Calculations on the (041) surface of CaIrSn2 (Cmcm) with DFT (r2SCAN) yield a surface energy σ of 0.9 J/m^2.
With DFT (r2SCAN), we obtain for Al<sub>3</sub>BC (P6<sub>3</sub>/mmc) a volume of 12 Å3/atom.
With r2SCAN, against HSE06's band edges, we obtain for Ru on Ge's site in BeGeAsP (Cc) an E<sub>A</sub> − E<sub>V</sub> of 1.26 eV and a distance of the deepest charge transition level from the closer band edge of 0.12 eV.
With DFT (r2SCAN), we obtain for rhombohedral tetraboron carbide a volumetric mass density of 2.49 g/cm^3, a signed distance to the hull of all other phases (positive above) of 78 meV/atom and an E<sub>coh</sub> of 6.52 eV per atom. In experiments on it, the density is 2.5 g/cm³ (bulk ceramic) and the cohesive energy is 3020 kJ/mol.
With r2SCAN+rVV10, we obtain for Nb<sub>3</sub>W(PO<sub>4</sub>)<sub>6</sub> (R3) a calculated E<sub>gap</sub> of 0.0 eV.
With r2SCAN+rVV10, we obtain for Ba<sub>6</sub>Sn<sub>2</sub>O (P2<sub>1</sub>/c) a bulk modulus of 22 GPa.
With DFT (r2SCAN), we obtain for a neutral vacant N site in Hf₃PbN (Cmcm, no. 63) a net moment change per monovacancy (ΔM<sub>vac</sub>) of 0.00 μ_B.
With r2SCAN, from the Fermi surface, we obtain for Sr<sub>2</sub>CuAl<sub>7</sub> (P4mm) a mean intraband plasma frequency of 4.04 eV.
Calculations on a neutral Cu-site vacancy (V<sub>Cu</sub>) in CuIn<sub>3</sub>P<sub>2</sub>Te<sub>2</sub> (P-4m2) with DFT (r2SCAN) yield a net moment change per monovacancy (ΔM<sub>vac</sub>) of 0.00 μ_B.
Calculations on the (30-32) surface of HoRhSn (P-62m) with DFT (r2SCAN) yield a WF of 3.9 eV.
Calculations on the (011) surface of Lu2NiMnO6 (P21/c) (on: anion) with r2SCAN+U yield an E<sub>ads</sub>(H) on an anion of -1.51 eV.
With DFT (r2SCAN), we obtain for the (02-1) surface of Mo<sub>12</sub>CrSi<sub>23</sub> (P1) a surface energy σ of 2.0 J/m^2.
Calculations on Na<sub>4</sub>AgCl<sub>5</sub> (I4/m) with r2SCAN+rVV10 yield a G of 16 GPa and a Young's modulus E of 42 GPa.
Calculations on the (110) surface of YThN<sub>2</sub> (P4/mmm) with RPBE yield a RPBE adsorption energy of O of -1.23 eV.
With r2SCAN+rVV10, we obtain for La<sub>4</sub>Ti<sub>3</sub>O<sub>12</sub> (R-3) a G of 82 GPa and a Young's modulus E of 212 GPa.
With DFT (r2SCAN), we obtain for a dilute W solute in θ-TaN (P-6m2) a ΔH<sub>sol</sub>(W) of 0.27 eV, a solution energy of W at the solubility limit of 0.27 eV and a volume change per W solute atom of -1.6 Å^3.